DFT results

isolated neutral Ne–Mg atom pair, lowest electronic state found, classical scattering, repulsive part of the potential, vs. center-of-mass energy
functional: scalar-relativistic PBE0
remark: not checked against measurements
cross section for momentum transfer at an energy of 100 eV: 2.27 Å²
cross section for momentum transfer at an energy of 300 eV: 1.15 Å²
cross section for momentum transfer at an energy of 1000 eV: 0.464 Å²
cross section for momentum transfer at an energy of 3000 eV: 0.185 Å²

3C-silicon carbide, Al_C, 1 × 10^20 defects per cm^3, each with charge +1 and 2 unpaired electrons, no phonon scattering by free carriers
functional: HSE06 (partly with r2SCAN force constants) + T-matrix and Boltzmann transport
remark: the same calculation in r2SCAN missed its lab check on dopants that give free carriers; the defect's scattering is probably a little low; leaves out scattering by the defect's spin or reorientation; may not be converged in the phonon mesh; rough, as its electronic state depends on the k-points
lattice thermal conductivity (LTC) at T = 200 K: 272 W m⁻¹ K⁻¹
lattice thermal conductivity (LTC) at T = 400 K: 154 W m⁻¹ K⁻¹
lattice thermal conductivity (LTC) at T = 600 K: 112 W m⁻¹ K⁻¹

gaseous FeOBr, name: bromooxoiron
functional: CCSD(T)//ωB97X-D3(BJ)
remark: not checked against measurements; spin-contaminated
adiabatic ionization energy (AIE): 10.13 eV

amorphous AlOF, reaction Al(C2H5)2* + F* + Zn(C2H5)2(g) → Al(C2H5)3* + ZnF(C2H5)(g) at a top Al atom (originally bonded to 4 F and 2 O), in a rebuilt form of the surface, 1.39 nm² cell
functional: HSE06-D3(BJ)//r2SCAN+rVV10
remark: not checked against measurements; a state may be metastable; one site of one small amorphous model
ligand uptake energy (negative = exothermic): 3.05 eV

Ga-Zn-O in the amorphous phase (Ga:Zn at. ratio 1:1), O atom (bonded to 3 Ga; to 4 Ga without the defect; 3.62 Å from the defect) at interstitial H (charge -1; as a hydroxyl; nearest metals Ga at 2.3 Å, Zn at 2.5 Å, Zn at 2.8 Å, Zn at 2.9 Å and Zn at 3.0 Å)
functional: LAK on r2SCAN geometries
remark: such values missed their lab check; a learned potential made the glass; metals trap two of the electrons, and in HSE06 such forms are almost never as stable as charge +1; includes a lasting rearrangement of the glass
C_Q(¹⁷O): 3.69 MHz

MoSi2 in I4/mmm, Ti on Mo's site
functional: r²SCAN
remark: not checked against measurements; may not be converged with the cell's size
dissolution energy of Ti with elemental bulk Ti and Mo as reference states: 0.43 eV

a 5-layer stack of BN in Ab Bc Ab Ba Ac stacking, sites lettered from the bottom, anions in capitals
functional: rev-vdW-DF2
remark: not checked against measurements
a (constrained to the monolayer lattice constant aML): 2.509 angstrom
interlayer binding energy per interface: 21.29 meV/Å^2
ΔV (top vacuum − bottom vacuum): 133.8 mV
out-of-plane polarization P_2D (positive upward): 1.185 pC/m

P21/c ZrO2 with 12.5% of the cations replaced by Y, charge-balanced by O vacancies at 3.12% site concentration, in-plane cell vectors of the polar phase's (111) plane scaled by +2% biaxial strain, own orientation of lowest energy, one special quasi-random Zr28Y4O62 cell
functional: r2SCAN+rVV10
remark: not checked against measurements
shortest lattice parameter of the pseudocubic cell: 5.042 angstrom
intermediate pseudo-cubic cell parameter: 5.170 angstrom
largest of the three pseudocubic cell lengths: 5.357 angstrom

an isolated pair of neutral K and Nb atoms, lowest electronic state found, head-on collision, by centre-of-mass energy
functional: scalar-relativistic LDA
remark: not checked against measurements
r_min(E = 1000 eV): 0.560 angstrom
r_min(E = 3000 eV): 0.3834 angstrom

gaseous GaCl2(AsH3), name: (arsine)dichlorogallium
functional: ωB97M-V without VV10//ωB97X-D3(BJ)
remark: not checked against measurements
mean electronic polarisability at zero frequency: 14.7 Å^3

O vacancy near the interface of amorphous Al2O3 on bixbyite In2O3(001), 1.2 Å into the amorphous Al2O3 from interface 1, total charge 0, reaction: the O vacancy + H2 → 2 H on its cations
functional: r2SCAN + transition-state theory with a kT/h prefactor
remark: one path at one site in one model; an end point may not be fully relaxed; not checked against measurements
log10 of the backward rate constant in s⁻¹, including ZPE correction, at 125 °C: 0.5
log10 of the backward rate constant in s⁻¹, including ZPE correction, at 400 °C: 5.8

bare Co(0001), Cl atom (bonded to Mo) of intact adsorbed MoCl5, coverage 1.19 per nm²
functional: r2SCAN on r2SCAN+rVV10 geometries
remark: at best metastable, as a reacted form is lower
ground-state partial charge on Cl from Bader analysis: -0.52 e

Br-adsorbed Cu(100) (θ = 11.8 Br/nm², initially adsorbate-free surface), removal of one surface atom as CuBr2(g), 1.01 nm² slab cell
functional: RPBE//r2SCAN+rVV10
remark: not checked against measurements; a rebuilt layer, which a real surface needn't reach; an upper bound
lowest removal energy found among the sites, with any ligands supplied by the surface: 0.81 eV

gaseous FeF(CO)3, name: tricarbonylfluoroiron
functional: ωB97M-V//ωB97X-D3(BJ)
remark: a ground state's spin is unsure; spin-contaminated
E(anion//anion) − E(anion//neutral): -0.57 eV

InGaZnO4 (amorphous, low density, 5.24 g/cm³), O atom (bonded to 1 In and 3 Zn; 2.96 Å from the defect) at interstitial H (charge +1; as a hydroxyl; nearest metals Ga at 2.4 Å, Zn at 2.7 Å, Zn at 2.9 Å, Zn at 2.9 Å and Ga at 3.1 Å)
functional: HSE06 on r2SCAN geometries
remark: such values missed their lab check; a learned potential made the glass
C_Q(¹⁷O): 3.56 MHz

amorphous multicomponent oxide with In, Ga and Zn cations in a mole ratio of 5:1:3, O atom (bonded to 1 In and 3 Zn; 2.66 Å from the defect) at interstitial H (charge +1; as a hydroxyl; nearest metals Zn at 2.3 Å, In at 2.6 Å, In at 2.7 Å, In at 2.7 Å and Zn at 3.0 Å)
functional: r²SCAN
remark: such values missed their lab check; a learned potential made the glass
C_Q(¹⁷O): -2.51 MHz
EFG asymmetry parameter η: 0.60

F in place of one Ir atom 2.2 Å below the stepped Ir(211) surface
functional: rev-vdW-DF2
height of the fluorine atom over the uppermost atoms of the pristine surface: -2.73 angstrom
off-site displacement of F: 0.52 angstrom
shortest F–Ir distance: 2.34 angstrom
Bader charge on F: -0.64 e
largest host-lattice atomic displacement u_max: 0.13 angstrom

gaseous LuMe, name: methyllutetium
functional: ωB97M-V//ωB97X-D3(BJ)
remark: not checked against measurements
ionization energy without geometry relaxation: 6.60 eV
adiabatic ionization energy (AIE): 6.61 eV

Pb2ZrTiO6 in R3m, Si on Zr's site, with the pure elements as reservoirs
functional: HSE
remark: a hybrid suits this metal reservoir poorly; not checked against measurements
midgap formation energy: 2.49 eV
lowest-formation-energy charge state at midgap: 0.00 e
formation energy E_f of the defect with charge 0 for a Fermi level at the top of the valence band: 2.49 eV

gas-phase reaction Zn(SMe)2 → Zn(SMe) + SMe
functional: a collision-limit estimate on CCSD(T)//PBE0-D3(BJ)
remark: not checked against measurements
log10 of an upper bound on the high-pressure rate constant in s⁻¹ at 200 °C: -17.6
log10 of an upper bound on the high-pressure rate constant in s⁻¹ at 300 °C: -11.2
log10 of an upper bound on the high-pressure rate constant in s⁻¹ at 400 °C: -6.8

aqueous cleavage of the B-N bond of B(OH)2-NHB(NH2)2 (a cluster model of boron nitride) by HF2⁻, associative attack at 1 molar etchant, with 3 more water molecules included explicitly
functional: r2SCAN-D4/SMD//B3LYP-D4
remark: this method missed its lab check; the change with temperature is unreliable
common logarithm of the transition-state theory (TST) rate per bond per second in 1 molar etchant at 80 °C: 3.6

gas-phase reaction Hf(CH2tBu)(NMe2)3 → Hf(NMe2)3 + CH2tBu
functional: a collision-limit estimate on PBE0-D3(BJ)
remark: not checked against measurements
log10 of an upper bound on the high-pressure rate constant in s⁻¹ at 200 °C: -13.4
log10 of an upper bound on the high-pressure rate constant in s⁻¹ at 300 °C: -7.4
log10 of an upper bound on the high-pressure rate constant in s⁻¹ at 400 °C: -3.3

GaAl7N8 in Cm, As_Al, alloy with ordered site occupancy, 2a crystallographic site with 4 adjacent nitrogen atoms, 1.90 Å away on average
functional: r2SCAN with HSE06 band edges
most positive stable charge: 2 e
lowest stable charge state: -2 e

isolated neutral B–I atom pair, energetically lowest electronic state obtained
functional: scalar-relativistic r2SCAN
splitting between the two lowest-energy electron configurations found (R = 0.4 Å): 0.71 eV
splitting between the two lowest-energy electron configurations found (R = 0.5 Å): 0.31 eV
splitting between the two lowest-energy electron configurations found (R = 0.6 Å): 0.44 eV
splitting between the two lowest-energy electron configurations found (R = 0.7 Å): 0.38 eV
splitting between the two lowest-energy electron configurations found (R = 0.8 Å): 0.19 eV
splitting between the two lowest-energy electron configurations found (R = 0.9 Å): 0.52 eV

Al in place of N in the a-HfO2 stack between TiN(001) electrodes, with an added 5.2 O/nm², 0.7 Å from the outermost atomic plane of the electrode at interface 1, coordinated by 1 Hf and 5 Ti, 8.6×10¹³ cm⁻²
functional: LAK
remark: one site in one model; the defect moves or rebonds away from this site; includes another atom's leaving its site; includes a wider rearrangement of the stack; not checked against measurements
formation energy at the electrode's Fermi level (against fcc Al and N2 molecules): 0.94 eV

(100) slab in vacuum with 6 cation layers cleaved from bulk rock-salt ZnO (space group Fm-3m), unpassivated
functional: HSE06 on r2SCAN+rVV10 geometries
remark: not checked against measurements; the k-mesh can miss a band edge
electron affinity measured from the bulk EC to the mean of the two surface vacuum levels: 3.21 eV

wz-GaN with a cation-site B concentration of 25%, cell and ions relaxed to zero stress, single Ga36B12N48 SQS cell
functional: GGA-PBEsol
remark: not checked against measurements
kt²: 0.0 %

conversion of adsorbed CH3OH and adsorbed iodine into adsorbed CH3O and adsorbed HI on Mo(110)
functional: optB88-vdW//rev-vdW-DF2
remark: not checked against measurements
surface reaction energy ΔE, each adsorbate in its own cell: 0.85 eV

TiN(100) (clean surface), reaction [C6H6N]* + Ru(tmm)(CO)3 → [C6H6N]Ru(tmm)(CO)2* + CO (Ru(tmm)(CO)3 = tricarbonyl(trimethylenemethane)ruthenium) at a full inhibitor layer of aniline (bound by aniline → C6H6N* + ½ H2; 4.5 per nm²), less one molecule per cell,, 1.78 nm² supercell, gas pressure 10 Pa
functional: transition-state theory on optB88-vdW//r2SCAN+rVV10
remark: not checked against measurements; an unconfirmed saddle; with estimated vibrations
log10 of the site-normalised net rate (s⁻¹) at 150 °C, parallel reactions not considered: -22.6
log10 of the site-normalised net rate (s⁻¹) at 250 °C, parallel reactions not considered: -18.7
log10 of the site-normalised net rate (s⁻¹) at 350 °C, parallel reactions not considered: -16.1

the aqueous equilibrium [Ga(NH3)(H2O)5]³⁺ ⇌ [Ga(NH3)(OH)(H2O)4]²⁺ + H⁺
functional: DLPNO-CCSD(T)/CBS//B3LYP-D4 plus ωB97M-V/SMD solvation with no outer waters and a literature proton hydration energy
remark: the same calculation in ωB97M-V/SMD missed its lab check; the method's mean absolute error on like measurements is 4.4 log units
pK_a at 25 °C: -3.7

alpha-quartz silica, Sc_Si, charge +1, spin 1, about C1 symmetry, nucleus: Sc with 5 O at 1.85 to 2.32 Å, part of the defect, 3.27 Å from the atom with the most spin
functional: PBEsol on HSE06 geometries
remark: not checked against measurements; a lower, rearranged state exists
e²qQ/h of ⁴⁵Sc: 35.4 MHz

cubic cadmium sulfide in F-43m, C_i
functional: r²SCAN
remark: the spin is unsure; a lower state may be missing
no. of unpaired e⁻ (charge +4): 0.0
no. of unpaired e⁻ (charge +3): 1
no. of unpaired e⁻ (charge +1): 1
no. of unpaired e⁻ (charge 0): 2
μ_C in the PAW sphere at defect charge state q = +3: 0.38 Bohr magnetons
μ_C in the PAW sphere at defect charge state q = +1: 0.22 Bohr magnetons